Calculations on NiAs-type NbS [No. 194] (r2SCAN-relaxed structure) with PBEsol + Boltzmann transport with a constant mean free path (remark: the same calculation in r2SCAN missed its lab check; the lattice has imaginary phonons at 295 K in one or more functionals) yield an ordinary low-field Hall coefficient R_H for B ∥ a at 295 K (negative for electrons) of -1.69 ×10⁻¹⁰ m³/C, a 295 K low-field ordinary Hall coefficient (B along c, electrons negative, holes positive) of -0.368 ×10⁻¹⁰ m³/C and an ordinary R_H at 295 K (low-field limit, directional average, negative if electron-like) of -1.25 ×10⁻¹⁰ m³/C.
Calculations on the reaction MoOCl4 → MoOCl3* + Cl* at a full inhibitor layer of aniline (bound by aniline → C6H6N* + ½ H2; 4.5 per nm²), less one molecule per cell, on TiN(100) (clean surface) (1.78 nm² of surface per supercell) with r2SCAN+rVV10 yield a Bader net atomic charge of the reacting Mo at the saddle point of 1.58 e and a Bader net atomic charge of the reacting Cl at the saddle point of -0.62 e.
With r²SCAN, we obtain for HfO2:Ca (Pca2₁, 3.12% cation-site substitution, 1.56% of O sites vacant for charge balance) ((001) layer under equibiaxial strain of +1%, one Hf31CaO63 special quasi-random cell, domain-wall-free polarization reversal through the tetragonal phase) (remark: not checked against measurements; the tetragonal structure is no minimum here, so the path may pass by others) a polarisation switching barrier of 67.5 meV per formula unit, an energy of the switched state referenced to the as-built state, dopants staying on the same sites of 14.1 meV per formula unit and a ½ΔP on switching, c-axis component of 44.4 μC/cm².
With DD-PBE0 on HSE06 geometries, we obtain for the carbon–oxygen complex (C_Al–O_i) in alpha-Al2O3 [No. 167] (charge +2, spin 1/2, about C1 symmetry, nucleus: Al with 6 O at 1.82 to 2.00 Å, 1.92 Å from the atom with the most spin) a Voronoi atomic spin population ρ of -0.006 electrons.
Calculations on Hf-doped Cu(111) (one substitutional dopant, site 2.1 Å below the surface) with rev-vdW-DF2 yield a vertical position of Hf above the clean surface's outermost atoms of -1.86 Å, a distance of Hf from the ideal lattice position of 0.20 Å, a nearest Hf–Cu separation of 2.60 Å, a net charge on hafnium (Bader partitioning) of 1.38 e and a maximum displacement of the host atoms of 0.27 Å.
With LAK + Landauer transport, we obtain for O_i at the asymmetric 22° GB (10 -9 -1 7)/(5 -11 6 7), hcp Ru (136 sites prescreened with a machine-learned potential, this one at rank 100 from the most stable, 0.84 solute atoms per square nanometre) (remark: the same calculation in r2SCAN missed its lab check on pure metals' clean boundaries) a RA_doped − RA_clean of 0.043 fΩ m², a specific resistance of 0.707 fΩ m², a mean electron reflectivity seen from the (10 -9 -1 7) grain of 52.4 %, a mean electron reflectivity seen from the (5 -11 6 7) grain of 53.5 % and an areal Landauer conductance of 0.7491 ×10¹⁵ S/m².
Calculations on the ligand transfer F* + Hacac → acac* + HF, which hands acac to a top Si atom (originally bonded to 3 O and 1 F) on α-cristobalite SiO2(101) with 4.9 F per nm² (1.63 nm² cell) with transition-state theory on HSE06-D3(BJ)//r2SCAN+rVV10 (remark: r2SCAN+rVV10 missed its lab check on barriers; the products lie above the transition state) yield a base-10 logarithm of the forward rate per unoccupied site in s⁻¹, from the gas at 1 Torr, 150 °C of -9.3, a base-10 logarithm of the forward rate per unoccupied site in s⁻¹, from the gas at 1 Torr, 250 °C of -7.5, a base-10 logarithm of the forward rate per unoccupied site in s⁻¹, from the gas at 1 Torr, 350 °C of -6.4, a log10 k_ads→TS (s⁻¹) at 150 °C, adsorbed state as reactant of -2.4, a log10 k_ads→TS (s⁻¹) at 250 °C, adsorbed state as reactant of 0.3 and a log10 k_ads→TS (s⁻¹) at 350 °C, adsorbed state as reactant of 2.2.
Calculations on the fluorine–vacancy complex (FO–VZn) in ZnO (charge 0, spin 1/2, about C1 symmetry, nucleus: Zn with 4 O at 1.94 to 2.00 Å, 2.0 Å from the atom with the most spin, the higher in isotropic coupling's size of 2 such) with DD-PBE0 on HSE06 geometries (remark: the isotropic part lacks core polarization) yield a ⁶⁷Zn isotropic hyperfine interaction A_iso of -19.6 MHz and a b(⁶⁷Zn) (hyperfine convention A∥ = a + 2b) of -1.93 MHz.
Calculations on one Xe atom on free-standing monolayer h-BN with a ten-atom hole (two fused rings) whose 8 rim atoms each carry one H (the relaxed defect's two sides differ, and one is called the upper, in its physisorption well on the way out below) with r2SCAN+rVV10 yield a theoretical band gap at Γ for a periodic sheet of 94 atoms of 4.91 eV.
With r²SCAN, we obtain for BAs [No. 216] (under uniaxial tension along [110], all other stress components relaxed) a length of the most stretched B–As bond at 12.5% tensile strain of 2.213 Å, a length of the most stretched B–As bond at 15% tensile strain of 2.243 Å, a length of the most stretched B–As bond at 17.5% tensile strain of 2.273 Å, a length of the most stretched B–As bond at 20% tensile strain of 2.304 Å, a length of the most stretched B–As bond at 22.5% tensile strain of 2.335 Å and a length of the most stretched B–As bond at 25% tensile strain of 2.365 Å.
With HSE06, we obtain for an adatom of Pd on free-standing monolayer 2H-MoS2 a favoured charge state q for E_F in the middle of the gap of 0.00 e and an exclusively stable charge state of 0.00 e.
With DD-PBE0, we obtain for interstitial H in amorphous Ga2O3 (180-atom sample no. 3, Fermi level at the conduction band minimum, against ½H2) (remark: a learned potential made the glass; not checked against measurements) a formation energy at the most stable site in charge state +1 of 0.26 eV and a ΔE_f(q = -1) at the lowest-energy site, with q = -1 limited to the hydride of -0.23 eV.